First-principles data

When Mg4Au3Sn (space group R-3m) is calculated with r2SCAN meta-GGA, the R(450 nm) is 82 %, the R(550 nm) is 87 %, the R(633 nm) is 88 % and the R(650 nm) is 88 %. We ran r2SCAN meta-GGA on Zr3Rh2Sn3 (space group #189) and found that its R(450 nm) is 54 %, its R(550 nm) is 52 %, its R(633 nm) is 52 % and its R(650 nm) is 52 %. We ran r2SCAN meta-GGA on Sc3PtN (space group #221) and found that its R(450 nm) is 38 %, its R(550 nm) is 39 %, its R(633 nm) is 33 % and its R(650 nm) is 30 %. When Ba2Pd2Si (space group #43) is calculated with r2SCAN meta-GGA, the R(450 nm) is 42 %, the R(550 nm) is 47 %, the R(633 nm) is 57 % and the R(650 nm) is 57 %. We ran r2SCAN meta-GGA on Ag4Al3 (space group #12) and found that its R(450 nm) is 71 %, its R(550 nm) is 72 %, its R(633 nm) is 75 % and its R(650 nm) is 76 %. We ran r2SCAN meta-GGA on Y3Au4Ga2 (space group #12) and found that its R(450 nm) is 42 %, its R(550 nm) is 50 %, its R(633 nm) is 58 % and its R(650 nm) is 59 %. We ran r2SCAN+rVV10 on Ba2In2Bi5 (space group #123) and found that its R(450 nm) is 62 %, its R(550 nm) is 62 %, its R(633 nm) is 65 % and its R(650 nm) is 66 %. We ran r2SCAN meta-GGA on Co2Pt3Zn (space group #123) and found that its R(450 nm) is 59 %, its R(550 nm) is 60 %, its R(633 nm) is 59 % and its R(650 nm) is 59 %. When Sc4GaPSe2 (space group #10) is calculated with r2SCAN meta-GGA, the R(450 nm) is 35 %, the R(550 nm) is 37 %, the R(633 nm) is 40 % and the R(650 nm) is 40 %. We ran r2SCAN meta-GGA on W2B (space group #140) and found that its R(450 nm) is 51 %, its R(550 nm) is 49 %, its R(633 nm) is 49 % and its R(650 nm) is 50 %. When CaRhIr2Ga4 (space group #166) is calculated with r2SCAN meta-GGA, the R(450 nm) is 45 %, the R(550 nm) is 56 %, the R(633 nm) is 53 % and the R(650 nm) is 53 %. When Mg8PtAu2 (space group #12) is calculated with r2SCAN meta-GGA, the R(450 nm) is 73 %, the R(550 nm) is 75 %, the R(633 nm) is 69 % and the R(650 nm) is 68 %. We ran r2SCAN meta-GGA on Sr2RuCuN (space group #123) and found that its R(450 nm) is 53 %, its R(550 nm) is 50 %, its R(633 nm) is 50 % and its R(650 nm) is 51 %. When ordered Ba0.5Sr0.5Cu2 (space group #71) is calculated with r2SCAN meta-GGA, the R(450 nm) is 48 %, the R(550 nm) is 50 %, the R(633 nm) is 52 % and the R(650 nm) is 52 %. We ran r2SCAN meta-GGA on ordered Hf0.5Zr0.5AsS (space group #44) and found that its R(450 nm) is 42 %, its R(550 nm) is 45 %, its R(633 nm) is 44 % and its R(650 nm) is 42 %. We ran r2SCAN meta-GGA on La2Mg4IrAu (space group #38) and found that its R(450 nm) is 57 %, its R(550 nm) is 57 %, its R(633 nm) is 58 % and its R(650 nm) is 57 %. We ran r2SCAN meta-GGA on La2Pt6SiB (space group #107) and found that its R(450 nm) is 51 %, its R(550 nm) is 50 %, its R(633 nm) is 63 % and its R(650 nm) is 64 %. When Mg4HfZn5 (space group #123) is calculated with r2SCAN meta-GGA, the R(450 nm) is 70 %, the R(550 nm) is 73 %, the R(633 nm) is 74 % and the R(650 nm) is 75 %. When La6GeAs5 (space group #12) is calculated with r2SCAN+rVV10, the R(450 nm) is 29 %, the R(550 nm) is 30 %, the R(633 nm) is 31 % and the R(650 nm) is 31 %. We ran r2SCAN meta-GGA on PdPtAgAu (space group #160) and found that its R(450 nm) is 59 %, its R(550 nm) is 66 %, its R(633 nm) is 69 % and its R(650 nm) is 70 %. We ran r2SCAN meta-GGA on Hf2VIr3 (space group #166) and found that its R(450 nm) is 60 %, its R(550 nm) is 58 %, its R(633 nm) is 58 % and its R(650 nm) is 59 %. We ran r2SCAN meta-GGA on SrCu3Ga (space group #74) and found that its R(450 nm) is 57 %, its R(550 nm) is 64 %, its R(633 nm) is 71 % and its R(650 nm) is 73 %. We ran r2SCAN meta-GGA on ScMg2Pd5 (space group #139) and found that its R(450 nm) is 62 %, its R(550 nm) is 57 %, its R(633 nm) is 51 % and its R(650 nm) is 51 %. When ordered Ta0.25Nb0.75Mo (space group #47) is calculated with r2SCAN meta-GGA, the R(450 nm) is 56 %, the R(550 nm) is 53 %, the R(633 nm) is 57 % and the R(650 nm) is 58 %.